Calculated properties

When CoPtGeSi (Pmc2_1, orthorhombic) is calculated with mBEEF (remark: doubtful: it includes the strain energy of another functional's geometry), the heat of formation is -0.53 eV per atom.